First-principles data

At the MS2 level, TaRh (space group P4/mmm) shows a N(E) within ~0.2 eV of EF of 0.751 states/eV per atom and a Fermi velocity averaged over the Fermi surface of 6.303 10⁵ m/s. According to SevenNet-l3i5 (machine-learned potential), TiCoSi (space group P4/nmm) (at 5 GPa) (remark: without LO-TO splitting) has a highest Γ-point phonon frequency of 408 cm^-1. At the r2SCAN level, VRu3 (space group P6_3/mmc) (remark: without LO-TO splitting) shows a highest Γ-point phonon frequency of 250 cm^-1. According to PBEsol, HfNbSn (space group I4/mmm) has a c33 of 253.2 GPa, a c44 of 34.92 GPa and a Poisson's ratio (Voigt–Reuss–Hill average) of 0.372.